Computed values

NbRu5Al4 in P4/mmm, (101) surface, 8.9 Å film by r²SCAN+D3(BJ)-ATM → surface energy 2.97 J/m²
monoclinic Sr2ZnO2I2 in C2/m, Se atom occupying an I lattice site (Se_{I}), 1/12 substitution by r²SCAN+D3(BJ)-ATM → calculated widest gap near the Fermi level 3.239 eV, calculated gap between filled and empty levels 0.435 eV
tetragonal iron indium selenide (101) surface in I-42m, film thickness 15.4 Å by HSE06 → calculated band gap 1.47 eV
Zn2Al3 in P-3m1, (10-10) surface, 9.7 Å film by HSE06 → work function 4.04 eV
trigonal LaCoPoO6 in P312 by HSE06 → calculated smallest direct gap 2.723 eV
monoclinic CuGaSn3O8 in Cm, neutral O vacancy defect (Vac_{O}) (site 2 of 6), 26-atom cell, μi = μi(pure element) by r2SCAN → formation energy 3.10 eV
La4RuZn2 in C2/m by r²SCAN+rVV10 → volume 25.4 Å³ per atom
orthorhombic W7Ag (100) surface in Cmmm, film thickness 7.9 Å by r²SCAN+SOC → work function 4.22 eV
Zn2Sn2As3Sb in C2, Cd substituting for Zn, 1 in 8 by PBEsol+D3 (remark: doubtful: it includes the strain energy of another functional's geometry) → substitution energy 0.22 eV
ScTiCo2 in Fm-3m, (110) surface, 6.4 Å film by PBEsol → work function 4.05 eV
tetragonal Hf4NiSn in P4/mcc by HSE06 → density of states within about 0.4 eV of the Fermi level 0.722 states/eV per atom
monoclinic V4Cr3 (010) surface in Cm, film thickness 5.8 Å by HSE06 → density of states within about 0.2 eV of the Fermi level 0.828 states/eV per atom
rutile vanadium dioxide in P4_2/mnm, P atom occupying an O lattice site (P_{O}), 1/16 substitution by HSE06 (remark: doubtful: the cell isn't fully relaxed) → density of states within about 0.4 eV of the Fermi level 0.007 states/eV per atom, net spin moment of the cell 7 μB, largest spin moment on one atom 1.183 μB
Sc2In3Ga3N8 in Cm, neutral N vacancy (site 6 of 8), 32-atom cell, from the pure elements by r2SCAN → formation energy 2.48 eV
tetragonal YPd4P2 in P4_2/mnm, neutral Pd vacancy defect (Vac_{Pd}), 28-atom host supercell by r2SCAN → density of states within about 0.4 eV of the Fermi level 0.563 states/eV per atom
cubic CaAuAgIn (110) surface in F-43m, film thickness 9.8 Å by optB88-vdW (remark: doubtful) → density of states within about 0.2 eV of the Fermi level 0.525 states/eV per atom
monoclinic LaCoN3 in C2/m by HISS → calculated smallest direct gap 2.163 eV
CdZnO2 in P2, Y substituting for Zn (site 2 of 2), 1 in 6 by HSE06 → calculated widest gap near the Fermi level 1.360 eV, calculated gap between filled and empty levels 0.000 eV
B31 nickel monosilicide (001) surface, film thickness 5.5 Å by vdW-DF2 → surface energy 1.30 J/m²
VCdI4, ultrathin sheet by r2SCAN → electron affinity 4.06 eV
rhombohedral Mg5ZnO6 in R32, neutral Mg-on-Zn antisite (Mg_{Zn}), 48-atom host supercell by r²SCAN-L → calculated widest gap near the Fermi level 3.211 eV, calculated gap between filled and empty levels 3.211 eV
perovskite calcium metaplumbate (100) surface, film thickness 5.9 Å by HSE06 → ionization potential 6.65 eV
tetragonal Hf2Pt2InSb in I-42d by mBEEF → hole mass (harmonic mean over directions) 0.437 m_e
LaYCd6 in P4/mmm by vdW-DF2 → bulk modulus 45 GPa